First-principles data

- Ag₂S [Cmcm]: DFT (LDA) (remark: without LO-TO splitting) highest-frequency Γ mode without LO–TO splitting 298 1/cm